compound  symmetry  method  static dielectric constant
NaBrO2·3H2O  No. 2  r2SCAN and r2SCAN+rVV10  4.7
CaBiGaB2O7  No. 35  r2SCAN meta-GGA  20.3